Simulation summary

## DyYV2O8 in I-4m2
r²SCAN results
highest spin magnetic moment among all atomic sites: 4.860 μ_B
ΔH_mix relative to YVO4 (I41/amd) and DyVO4 (I41/amd): 0.038 meV atom⁻¹

## CrSc2N3 in C2/m, monoclinic
HSE06 results
remark: doubtful: the cell isn't fully relaxed
highest spin magnetic moment among all atomic sites: 2.666 μ_B

## CrWO4 in Immm, orthorhombic
PBEsol+SOC results
highest spin magnetic moment among all atomic sites: 2.550 μ_B
maximum absolute local orbital moment: 0.052 μ_B

## BaFeTeO6 in P312
PBEsol+U results
highest spin magnetic moment among all atomic sites: 3.844 μ_B

## MnNaSb in P4/nmm, tetragonal, -1% uniaxial strain along [100]
r²SCAN+rVV10 results
highest spin magnetic moment among all atomic sites: 4.451 μ_B
measured: unstrained MnNaSb (PbFCl type, P4/nmm): ordered moment = 4.08 μB (for Mn, extrapolated to 0 K)

## LiFeF6 in P312, on the lattice of LiRuF6
BLYP results
highest spin magnetic moment among all atomic sites: 2.146 μ_B

## SnCr2MgO6 in R3, rhombohedral
PBEsol results
highest spin magnetic moment among all atomic sites: 2.535 μ_B

## CoRbF6 in R-3m, rhombohedral, on the lattice of RbIrF6
HSEsol results
highest spin magnetic moment among all atomic sites: 1.668 μ_B